DFT results

Crystal, Symmetry, Case, Theory, Remark, Result
triclinic Mg₂Si₂P₂SbAs, "P1, No. 1", -, MACE-MPA-0+D3(BJ) (machine-learned potential), -, heat of formation -0.27 eV atom⁻¹
InSn3C3N, Pm, -, PBEsol, -, longitudinal wave speed c_L in a polycrystal 5.942 km s⁻¹; transverse sound velocity v_t of the polycrystalline aggregate 3.420 km s⁻¹; Debye temperature derived from elastic moduli 450.6 K
LiLuNiSn, F-43m, -1% biaxial strain in the (001) plane, r2SCAN, -, cell volume per atom 16.3 Å³ per atom
tetragonal Ta-Fe-Ni-Al compound TaFeNiAl, "I-4m2, No. 119", -, r2SCAN, -, total magnetic moment per atom 0.50 μ_B/atom
cubic FrCsBaSrF₆, "F-43m, No. 216", -, AM05, doubtful: it includes the strain energy of another functional's geometry, heat of formation -3.31 eV atom⁻¹
tetragonal Sr-Mg-Al compound SrMgAl₃, "I-4m2, No. 119", -, SevenNet-0 (machine-learned potential), -, isotropic shear modulus μ (Hill approximation) 15.17 GPa; Hill-averaged Young's modulus 40.63 GPa; C11 59.06 GPa; C12 26.70 GPa; C13 36.31 GPa; C33 65.63 GPa
trigonal SnHgS₂ (tin mercury sulfide), "P-3m1, No. 164", -, AM05, -, cell volume per atom 28.0 Å³ per atom
BaPdAs, P-6m2, -, PBEsol, doubtful: two programs disagree under PBEsol, electron-phonon resistivity at 300 K 36.3 micro-ohm cm